First-principles data

Compound & Symmetry & Case & Theory & Remark & Result \\
\hline
Pd₈Ge₂As & No. 71 & - & DFT-r2SCAN & - & permittivity at 633 nm (ε1) -8.0; permittivity at 633 nm (ε2) 20 \\
Ba₂PdPt₃In₄ & No. 115 & - & DFT-r2SCAN & - & quadrupole coupling size (Pd) 146 MHz; highest NQR line (Pd) 43.9 MHz \\
technetium trichloride (TcCl₃) & No. 12 & - & r2SCAN+rVV10 & - & electron mass within layers 1.8 m_e; electron density of states mass 3.9 m_e; effective density of conduction states at 300 K 1.9e+20 per cm³; distance to the next conduction band of its spin 0.30 eV; hole mass 9.2 m_e; hole mass within layers 6.2 m_e \\
ScTiSb & I4/mmm & - & DFT-r2SCAN & - & electrons per atom (filled shells, Sb 5p) 4.0; band centre from the Fermi level (filled shells, Sb 5p) -3.48 eV \\
C9H14N3O10S3Tb & P-1 & - & r2SCAN+rVV10 shifted to the HSE06 gap & 4f levels left out & onset of direct absorption at 1 per μm 4.50 eV; computed onset above band gap 0.02 eV; onset of direct absorption at 10 per μm 4.51 eV; direct absorption at 589 nm 0.00 per μm; efficiency of an ideal solar cell 0.5 μm thick by direct absorption 0.0 % \\
ZrSbS4 & C2/m & - & r2SCAN+rVV10 & - & states at Fermi level with spin-orbit coupling 0.32 per eV per atom \\
RbK₄AuP₂ & No. 194 & - & r2SCAN+rVV10 & - & hole mass (in the ab plane) 3.0 m_e; hole mass (along c) 9.9 m_e \\
Y₂PdAl₃ & No. 194 & - & DFT-r2SCAN & - & permittivity at 633 nm (ε1) -1.3; permittivity at 633 nm (ε2) 19 \\
SrZn2In2 & I4/mmm & - & DFT-r2SCAN & - & resistivity times mean free path along worst axis 15.2 ×10⁻¹⁶ Ω m² \\
YPd₅Te & No. 123 & - & DFT-r2SCAN & - & energy of formation -0.6 eV per atom \\
Hf2Ru3Ir3 & Pmmm & - & DFT-r2SCAN & - & plasma frequency 5.98 eV; rms Fermi velocity 4.51 ×10⁵ m/s; resistivity times mean free path 6.93 ×10⁻¹⁶ Ω m²; lowest plasma frequency 5.48 eV; highest plasma frequency 6.24 eV; resistivity times mean free path along best axis 6.27 ×10⁻¹⁶ Ω m² \\
TlPb₂Ta₃O₁₀ & No. 123 & - & DFT-HSE06 & - & computed least direct gap 4.11 eV; computed band gap with spin-orbit coupling 3.06 eV; computed least direct gap with spin-orbit coupling 3.97 eV \\
Ra₂YbTaO₆ & No. 225 & - & DFT-r2SCAN & - & energy above hull 0.0 meV/atom; cohesive energy 6.31 eV/atom; density 9.81 g/cm³; formation energy with spin-orbit coupling -3.320 eV/atom \\
FeTa₂S₆ & No. 8 & - & r2SCAN+rVV10 & - & bulk over shear modulus 1.76; longitudinal sound speed 3.84 km/s; transverse sound speed 2.18 km/s; mean sound speed 2.43 km/s; Debye temperature 274 K; minimum lattice thermal conductivity 0.66 W/(m K) \\
ScZr₆In & No. 187 & - & DFT-r2SCAN & - & width of hyperbolic range 0.00 eV; mean interband ε2 from 800 to 2500 nm 57 \\
Sr₅In₄ & No. 12 & - & DFT-r2SCAN & - & resistivity times mean free path along worst axis 63.6 ×10⁻¹⁶ Ω m² \\
Sc₆Mg₅Bi & No. 65 & - & DFT-r2SCAN & - & shear modulus 24.9 GPa; Young's modulus 64.7 GPa; Poisson ratio 0.30; density 3.58 g/cm³; hydrostatic bulk modulus 54.1 GPa; universal anisotropy index 8.6 \\
NbPd8 & I4/mmm & - & DFT-r2SCAN & - & unscreened plasma energy of free electrons 4.81 eV; least unscreened plasma energy over polarisations 4.44 eV; lowest plasmon 8.46 eV; plasmonic quality −ε1/ε2 at 633 nm 0.15; sunlight absorbed by an opaque piece 34 %; daylight through a 10 nm film 13 % \\
YbPdGa₂ & No. 63 & - & DFT-r2SCAN & - & mean Bader basin volume (Yb) 15.9 Å³; mean Bader basin volume (Pd) 21.4 Å³; mean Bader basin volume (Ga) 18.1 Å³ \\
CsTlTeF₆ & No. 143 & - & DFT-r2SCAN & - & computed least direct gap 4.99 eV; computed band gap with spin-orbit coupling 4.45 eV \\
EuAu₂AlSi & No. 129 & - & DFT-r2SCAN & - & net moment 0.0 μB per atom \\
AgMg₃S₄ & No. 221 & - & DFT-r2SCAN & - & shear modulus 49.0 GPa; Young's modulus 123 GPa; Poisson ratio 0.25; density 3.61 g/cm³; hydrostatic bulk modulus 83.3 GPa; universal anisotropy index 0.01 \\
Mg8PtAu2 & C2/m & - & DFT-r2SCAN & - & permittivity at 633 nm (ε1) -13; permittivity at 633 nm (ε2) 19 \\
CaPd₅P & No. 123 & - & DFT-r2SCAN & - & unscreened plasma energy of free electrons 3.92 eV; least unscreened plasma energy over polarisations 3.76 eV; lowest plasmon 6.16 eV; interband onset 0.33 eV; sunlight absorbed by an opaque piece 45 %; daylight through a 10 nm film 23 % \\
YBiO₂S & No. 11 & - & r2SCAN shifted to the HSE06 gap & - & refractive index at long wavelengths 2.41; electronic permittivity 5.83; refractive index at 589 nm 2.54; birefringence at long wavelengths 0.130; birefringence at 589 nm 0.160; Abbe number 15 \\
Cs₂RbZnF₆ & No. 225 & - & DFT-r2SCAN & - & site moments (Zn) 0.27 μB; site moments (F) 0.12 μB \\
NiHfBr₆ & No. 163 & - & r2SCAN+U+rVV10 & - & net moment 0.0 μB per atom \\
Sr6Bi2SbP & P21/c & 121Sb Mössbauer spectrum & r2SCAN+rVV10 & - & isomer shift against InSb (Sb) 1.31 mm/s; quadrupole coupling (Sb) -3.36 mm/s; field gradient Vzz (Sb) 7.66 ×10²¹ V/m²; field gradient's asymmetry (Sb) 0.74 \\
KBa₃BiO₆ & No. 167 & - & DFT-r2SCAN & - & distance to the next valence band 0.00 eV \\
BaCaMgSb₂ & No. 36 & - & r2SCAN+rVV10 & - & bulk over shear modulus 1.50; longitudinal sound speed 4.00 km/s; transverse sound speed 2.38 km/s; mean sound speed 2.63 km/s; Debye temperature 244 K; minimum lattice thermal conductivity 0.47 W/(m K) \\
Mg₅NiPd₄ & No. 123 & - & DFT-r2SCAN & - & shear modulus 41.5 GPa; Young's modulus 110 GPa; Poisson ratio 0.32; density 6.58 g/cm³; hydrostatic bulk modulus 104 GPa; universal anisotropy index 2.1 \\
LiTlSrCl₄ & No. 11 & - & r2SCAN+rVV10 shifted to the HSE06 gap & - & refractive index at long wavelengths 1.80; electronic permittivity 3.25; refractive index at 589 nm 1.84; birefringence at long wavelengths 0.046; birefringence at 589 nm 0.048; Abbe number 33 \\